Computed values

According to DFT-r2SCAN, Ti₄Co (space group I4/m) has a formation energy of -0.11 eV/atom.
At the DFT-HSE06 level, GaAl4P2As3 (space group I-4m2) shows a formation energy of -0.62 eV/atom.
According to DFT-r2SCAN, Pd₃Au₂SnAs₂ (space group Cm) (remark: doubtful: it relaxed to a cell whose proportions differ from the given one's by over 8%) has a formation energy of -0.19 eV/atom.
At the DFT (LDA) level, spinel Mg₂VO₄ (remark: doubtful: it includes the strain energy of another functional's geometry) shows a formation energy of -2.90 eV/atom.
At the DFT-PBEsol level, Sc₂Pt₂Se₇ (space group Fd3̄m) shows a formation energy of -0.88 eV/atom.
At the SevenNet-l3i5 (machine-learned potential) level, MgCd7Ga (space group Fmm2) shows a formation energy of -0.01 eV/atom.
At the DFT-HSE06 level, AlBiO₃ (space group C2/m) shows a formation energy of -2.10 eV/atom.
According to rev-vdW-DF2, a sheet of HfZr2STe5 (space group Cm) (1 layer) has a formation energy of -0.91 eV/atom.